crystal & symmetry & theory & result \\
\hline
CrTiS₂ & P2₁/m, no. 11 & r2SCAN & density 4.38 g/cm³; energy above competing phases 38 meV/atom; cohesive energy 4.75 eV/atom; states at Fermi level 0.46 per eV per atom \\
Zr₈Fe₂Al₉ & P6̄m2, no. 187 & r2SCAN & density 5.26 g/cm³; energy above competing phases 14 meV/atom; cohesive energy 5.08 eV/atom; states at Fermi level 0.55 per eV per atom \\
Pb3SI3Br & P21/m & PBE & density 6.11 g/cm³; energy above competing phases 18 meV/atom; cohesive energy 2.83 eV/atom \\
KNaSc₂Te₄ & R3̄m, no. 166 & r2SCAN+rVV10 & density 4.56 g/cm³; energy above competing phases 1 meV/atom; cohesive energy 4.01 eV/atom \\